DFT results

RuIn3 (space group P42/mnm) by hybrid DFT (HSE06) => computed min. direct gap 1.09 eV, bandgap calculated with spin–orbit coupling (SOC) 0.56 eV